Calculated properties

Compound & Symmetry & Case & measured & Theory & Remark & Result \\
\hline
monoclinic Na3YCl6 & P21/c & - & - & r2SCAN+rVV10 & - & net magnetic moment μ 0.00 μB/atom \\
Na$_2$PdS$_2$ & Cmc2$_1$, orthorhombic & - & - & HSE06+D3 & - & theoretical E$_g$ 2.08 eV \\
(XeF2)(IF5) & I4/m & (211) surface & - & r2SCAN+rVV10 & - & surface energy σ 0.21 J/m² \\
Cu2CdGeTe2Se2 & C2 & - & - & r2SCAN & - & V/N 25.8 Å³/atom \\
Al$_3$Cu$_2$Th & P6/mmm, hexagonal & - & - & r2SCAN & - & net magnetic moment μ 0.00 μB/atom \\
β′-AgCd & - & - & band gap = 0 eV (metallic, no gap) & r2SCAN & - & theoretical E$_g$ 0.00 eV \\
Cl$_2$HoI & C2/m, monoclinic & - & - & r2SCAN+D4 & - & energy barrier for interlayer sliding 2.02 meV/Å^2; interlayer slip barrier (harder-to-shear interface if there are two) 2.02 meV/Å^2 \\
Sc7Pd2Te2 & Imm2 & - & - & r2SCAN & - & formation enthalpy -0.85 eV atom⁻¹ \\
Ge$_4$Nb$_2$Ta$_3$ & P2$_1$/c, monoclinic & neutral Ta vacancy (VTa) & - & r2SCAN & - & change in total cell magnetization due to one vacancy 0.00 μB \\
Rb$_2$S$_7$Sb$_4$ & P2$_1$/c, monoclinic & (001) face & - & r2SCAN & - & surface energy σ 0.16 J/m² \\
Au$_2$NaSb$_2$ & C2/m, monoclinic & (20$\bar{1}$) face & - & r2SCAN+rVV10 & - & surface energy σ 0.41 J/m² \\
CdS$_2$Y$_4$ & Cmcm, orthorhombic & - & - & r2SCAN & - & bulk modulus B$_0$ 74 GPa \\
B20 FeSi & - & - & FeSi (phase not stated): saturation moment per atom = 0.1 μB (5 K, disordered alloy, per Fe atom, magnetisation measurements) & r2SCANh & - & highest magnetic moment on any atom 1.75 μB; volume magnetization μ$_{0M}$ 0.00 T \\
Mn$_3$Zn$_{11}$ & Immm, orthorhombic & (010) face & - & r2SCAN & on the first side of (010), nearest to Zn & dissociation barrier of adsorbed H$_2$O (r2SCAN) 0.82 eV; dissociative adsorption barrier of gas-phase H$_2$O (r2SCAN) 0.45 eV; H$_2$O dissociation TS energy (r2SCAN) 0.447 eV \\
LaN$_2$Nb & P4/nmm, tetragonal & - & - & r2SCAN & - & volumetric mass density 6.92 g/cm^3; energy above the convex hull of competing phases 205 meV per atom; energy of cohesion 6.24 eV atom⁻¹; total DOS at the Fermi energy 0.38 per eV per atom \\
CaP$_4$Si$_2$Zn & I$\bar{4}$, tetragonal & - & - & HSE06 & - & net magnetic moment μ 0.00 μB/atom \\